Ru: the Ru(0001) surface with 1 C, 2 N and 2 H added, structure 787f91 by our DFT code (PBEsol) → energy from the start -3.81 eV
trigonal lithium samarium copper phosphide (LiSmCu2P2) in P-3m1, No. 164 by r2SCAN (remark: 4f moments left out) → net moment 0.00 μB/atom
20 µm of 2H-GaP, doped to 4e15 cm⁻³ by PBEsol → energy above the binaries 5.8 meV per atom
orthorhombic dysprosium silver germanide (Dy3Ag4Ge4) in Immm, No. 71 by r2SCAN → volume 19.9 Å³/atom
Cd defect in Ga21In15N36 (layer thickness 10 nm) by VASP (PBE+U) → log10 of the SRH lifetime -4.39 s
monoclinic Pb6HBr13 in C2/m, No. 12 by r2SCAN+rVV10 → volume 29.4 Å³/atom
CrCl2 in C2/m by r2SCAN+rVV10 → net moment 0.00 μB/atom
tetragonal samarium copper arsenide (SmCuAs2) in P4/nmm, No. 129 by r2SCAN → volume 19.4 Å³/atom